Simulation summary

amorphous In-Zn mixed oxide with a molar In-to-Zn ratio of 5:1, In atom (bonded to 5 O; 3.45 Å from the defect) at interstitial H (charge +1; as a hydroxyl; nearest metals In at 2.6 Å, In at 2.6 Å, In at 2.6 Å, In at 2.8 Å and In at 3.4 Å) | r2SCAN (remark: not checked against measurements; a learned potential made the glass; without the cell's charged background, about 0.2 eV higher per unit of positive charge; with the core hole its sign may differ) | initial-state In 1s binding-energy shift (relative to its element's mean in the defect-free film): -0.37 eV | initial-state In 1s binding-energy shift (relative to the same atom without the defect): 0.05 eV